First-principles data

Q: What does CCSD(T)//PBE0-D3(BJ) give for the gas-phase reaction TaCl5(py) → TaCl5 + pyridine (py: pyridine) (remark: not checked against measurements)?
A: The DH_298 (bond dissociation enthalpy) is 125.4 kJ/mol.

Task: estimate the r2SCAN+rVV10 result for the reaction Si-O + HF → Si-F + H-O of one molecule with one Si-O bond in methylated silica glass (SiCOH) with equal numbers of methyl groups and Si atoms (simulation cell Si22C22O33H66) (at one 1.63 Å bond picked as typical, with the attacked Si bonded to 3 O and 1 C, and the leaving O to 2 Si at an angle of 148° to the bond) (remark: the glass is a bond-switching model).
Answer: theoretical band gap at Γ of the host cell before the molecule is added 5.89 eV, theoretical E_g(Γ) of the cell in the reactant complex 5.91 eV and theoretical zone-center band gap of the reacted supercell 5.89 eV

Task: estimate the HSE06-D3(BJ) on r2SCAN+rVV10 geometries result for a parallel HfSe2 homobilayer with the stacking sequence AbC BcA (sites lettered from the bottom, anions in capitals) (remark: not checked against measurements; sensitive to the layer spacing, which this method didn't relax).
Answer: E_rel (reference: AbC AbC stacking) 39.83 meV per unit cell

Task: estimate the PBEsol on rescaled r2SCAN geometries result for a free-standing 2.99 nm thick (0001) film of Ru (space group P6_3/mmc, no. 194) (14 atomic layers, 300 K, current along [11-20]) (remark: not checked against measurements).
Answer: ballistic conductance per unit width 58.0 G₀/nm, ballistic conductance per unit cross-sectional area 1.51 ×10¹⁵ S/m², ratio of ballistic conductance per cross-sectional area to that of the bulk 1.03 and CRTA conductivity divided by the bulk value at identical τ 0.924

Q: What does ωB97X-D3(BJ) give for gaseous Sn(CH2tBu)Cl3⁻ (doublet, anion of: trichloro(neopentyl)tin)?
A: The maximum Cl–Sn–Cl valence angle is 157 deg.

Task: estimate the r2SCAN+rVV10 result for the band of the scissor of SiH2 bonded to two Si (mixed with the scissor of SiH2 bonded to Si; one mode per cell) at the reacting site after the step Si2H6(g) → Si2H5* + H* (at the two atoms of one dimer (bare Si and bare Si)) on clean Si(001)-2×1 (2.4 nm² cell) (remark: the product may have lower forms).
Answer: contribution of the assigned motion to the band 72 %

Q: What does HSE06 + Boltzmann transport with a constant mean free path give for Ni2SbTe2 (space group P6_3/mmc, no. 194) (r2SCAN structure) (remark: the same calculation in r2SCAN missed its lab check; without dispersion, so weakly bound layers or chains may lie too far apart; so anisotropic that a polycrystal's value can lie far from the mean)?
A: The apparent charge-carrier density from the modulus of the mean Hall constant at 295 K is 1.00 ×10²² cm⁻³ and the Hall mobility μ_H at 295 K per nanometer of mean free path is 2.77 cm2/V·s.

Q: What does DFT (PBEsol) give for C at the asymmetric 35.4° grain boundary (1 -4 1)/(-11 -4 5) (Σ27) in fcc Cu (lowest arrangement found, 9.83 solute atoms per nm²) (remark: not checked against measurements; the solute changed the boundary's structure; a lower structure may exist)?
A: The ΔE_seg averaged per solute atom, reference most stable site in bulk Cu (negative = bound) is -1.44 eV.